{"formula": "sodium lanthanum oxide", "case": "(110) thin film, roughly 8 Å in thickness, outermost La sites occupied by Sm", "xc": "DFT-PBE", "E_vac − E_VBM [eV]": 2.94}
{"formula": "yttrium monochloride", "case": "substitutional S impurity at the Cl site (SCl) in a sheet, 25% S doping", "xc": "DFT-r2SCAN", "distance between the outermost atomic planes [Å]": 6.136, "mean dopant–neighbour distance over the 3 closest atoms [Å]": 2.603, "relative change in area per atom [%]": 7.032}
{"formula": "Sn2Si3C4Ge", "sg": "Cm", "case": "neutral Kr interstitial, 30-atom cell, from the pure elements", "xc": "DFT-PBEsol", "defect formation enthalpy ΔHf [eV]": 5.64}
{"formula": "cobalt aluminide", "sg": "C2/m, no. 12", "xc": "DFT-PBEsol", "electronic DOS in a window of about ±0.2 eV centered on the Fermi energy [states/eV per atom]": 0.745, "mean magnitude of the group velocity on the Fermi surface [10⁵ m/s]": 2.556, "electron spin polarization in an energy window around EF [%]": -25.39, "largest local magnetic moment (spin contribution) [Bohr magnetons]": 0.487}
{"formula": "BAs", "sg": "I-4m2", "case": "neutral O interstitial, under -0.8% of biaxial strain in the (001) plane, 32-atom cell, B-rich", "xc": "MACE-MPA-0 (machine-learned potential)", "defect formation enthalpy ΔHf [eV]": -0.48}
{"formula": "PbSb2O6", "sg": "P-31m", "case": "(11-20) surface, 8.1 Å film", "xc": "DFT-PBE", "average nearest-neighbor distance ⟨dNN⟩ [Å]": 2.020, "vertical distance between the film's topmost and bottommost nuclei [Å]": 7.731, "separation of the closest pair of atoms [Å]": 1.899}
{"formula": "WC-type tantalum monocarbide (11-20)", "case": "6.0 Å thin film", "xc": "DFT-PBEsol", "electronic DOS in a window of about ±0.2 eV centered on the Fermi energy [states/eV per atom]": 0.481}
{"formula": "ScInO3", "sg": "Pna21, no. 33", "xc": "SCAN", "effective mass of electrons [m_0]": 0.38}
{"formula": "Ti3CN2 (010)", "sg": "Immm, no. 71", "case": "6.3 Å thin film", "xc": "MACE-MPA-0 (machine-learned potential)", "surface energy per unit area [J/m^2]": 1.74}
{"formula": "ordered Sn0.1Ge0.9", "sg": "Cm, no. 8", "case": "neutral O interstitial (O_i), supercell of 30 atoms", "xc": "DFT-PBEsol", "largest displacement magnitude among host-lattice atoms [Å]": 0.506}
{"formula": "FeB", "case": "(001) film, about 7 Å thick, with P for the outermost B", "xc": "DFT-PBEsol", "E_vac − EF [eV]": 4.98}
{"formula": "GaAlNP", "sg": "P3m1", "case": "(11-20) surface, 7.0 Å film", "xc": "DFT-r2SCAN", "E_vac − E_VBM [eV]": 5.56}
{"formula": "TiMo2", "sg": "P21/m", "case": "(010) surface, 4.4 Å film", "xc": "DFT-PBEsol", "E_vac − EF [eV]": 4.47}
{"formula": "ScCu2InO4 (010)", "sg": "C2/m, no. 12", "case": "8.1 Å thin film", "xc": "DFT-PBEsol", "E_vac − E_VBM [eV]": 4.43}
{"formula": "SnSiO4", "sg": "P-421m", "case": "(001) surface, 11.9 Å film", "xc": "HSE03", "E_vac − E_VBM [eV]": 6.24}
{"formula": "manganese diselenide (001)", "sg": "Pa-3, no. 205", "case": "8.7 Å thin film", "xc": "MACE-MPA-0 (machine-learned potential)", "remark": "not the ground state", "surface energy per unit area [J/m^2]": 0.34}